Q: What does r²SCAN+rVV10 on rescaled r²SCAN geometries give for S trapped at a vacancy of Al in RhAl (space group Pm-3m) (S next to 8 Rh and 5 Al) (remark: not checked against measurements; the small cell strains the interstitial, raising its energy)?
A: The interstitial S–vacancy binding energy without zero-point correction (positive = attractive) is 3.65 eV and the S–vacancy binding energy (relative to interstitial S, positive for attraction, with r2SCAN ZPE correction) is 3.69 eV.